* ThMgAsN (R-3m): r2SCAN meta-GGA zz component of the Th electric-field-gradient tensor in its principal axis system 3.44 ×10²¹ V/m², asymmetry parameter of the electric field gradient at Th 0.00, magnitude of the Th quadrupole coupling constant 259 MHz, highest nuclear quadrupole resonance frequency of thorium 77.6 MHz, zz component of the Mg electric-field-gradient tensor in its principal axis system 0.94 ×10²¹ V/m², asymmetry parameter of the electric field gradient at Mg 0.00
* Pt2SrGeSi (P4/nmm, tetragonal): r2SCAN meta-GGA elastic stiffness C11 179 GPa, elastic stiffness C12 59.3 GPa, elastic stiffness C13 91.7 GPa, elastic stiffness C33 168 GPa, elastic stiffness C44 54.3 GPa, elastic stiffness C66 6.4 GPa
* C22H24N2O6 (P-1, triclinic): r2SCAN+rVV10 shifted to the HSE06 gap zero-frequency electronic refractive index 1.81, clamped-ion dielectric permittivity ε(∞) 3.28, index of refraction n for 589 nm light 1.93, optical birefringence (λ → ∞) 0.374, refractive-index anisotropy at 589 nm 0.593, direct absorption edge (α = 1 μm⁻¹) 2.64 eV
* GaPSe4 (C2221, orthorhombic): r2SCAN+rVV10 shifted to the HSE06 gap refractive index along the a axis at 589 nm 3.08, index of refraction along b at a wavelength of 589 nm 2.98, refractive index along the c axis at 589 nm 2.96